## LiAlCl4, sheet, on the lattice of LiGaCl4
GGA-PBE results
lowest optical phonon at the zone centre (negative if imaginary): 101.1 cm⁻¹

## Zn2SSe (space group R3m)
GGA-PBEsol results
lowest optical phonon at the zone centre (negative if imaginary): 60.86 cm⁻¹

## SnSi2 (space group I-4m2), +1.6% (110) biaxial strain
PET-MAD-S 1.6 (machine-learned potential) results
lowest optical phonon at the zone centre (negative if imaginary): 72.48 cm⁻¹

## 1T-niobium diselenide (space group P-3m1), -1.5% (0001) biaxial strain
GFN1-xTB (tight binding) results
lowest optical phonon at the zone centre (negative if imaginary): 109.8 cm⁻¹